| crystal | system | method | remark | ¹⁷O quadrupolar coupling constant C_Q [MHz] |
|---|---|---|---|---|
| amorphous In-Ga oxide (In:Ga = 1:5) | O atom (bonded to 1 In and 2 Ga at 1.81 to 2.38 Å), defect-free, quenched sample 3 | r2SCAN with semicore states | such values missed their lab check; a learned potential made the glass | 5.27 |
| non-crystalline In–Ga–Zn oxide with [In]:[Ga]:[Zn] = 3:2:1 | O atom (bonded to 2 In and 2 Ga; 3.41 Å from the defect) at an O vacancy holding one H (charge -1; as H on metal; the missing O was bonded to 1 In, 1 Ga and 1 Zn; nearest metals In at 1.9 Å, Ga at 2.0 Å, Zn at 2.4 Å, In at 2.5 Å and Ga at 3.0 Å) | LAK on r2SCAN geometries | such values missed their lab check; a learned potential made the glass; it may ionize in a larger cell; metals trap two of the electrons, and in HSE06 such forms are almost never as stable as charge +1; includes a lasting rearrangement of the glass | -3.33 |
| amorphous In-Ga oxide (In:Ga = 1:1) | O atom (bonded to 1 In and 2 Ga; 2.77 Å from the defect) at an O vacancy with one H 2.1 Å away (charge -1; as H on metal; the missing O was bonded to 1 In and 2 Ga; the metals nearest to the vacant site are Ga at 1.4 Å, In at 1.7 Å, Ga at 2.5 Å, Ga at 3.4 Å and Ga at 3.4 Å) | HSE06 on r2SCAN geometries | such values missed their lab check; a learned potential made the glass; the structure isn't a minimum in HSE06; metals trap two of the electrons, and in HSE06 such forms are almost never as stable as charge +1 | 6.01 |
| a-In-Ga-O (cation ratio In:Ga = 1:2) | O atom (bonded to 1 In and 2 Ga; 3.29 Å from the defect) at interstitial H (charge -1; as a hydroxyl; nearest metals Ga at 2.4 Å, Ga at 2.4 Å, Ga at 2.5 Å, Ga at 2.7 Å and In at 2.9 Å) | LAK on r2SCAN geometries | such values missed their lab check; a learned potential made the glass; metals trap two of the electrons, and in HSE06 such forms are almost never as stable as charge +1; includes a lasting rearrangement of the glass | 4.23 |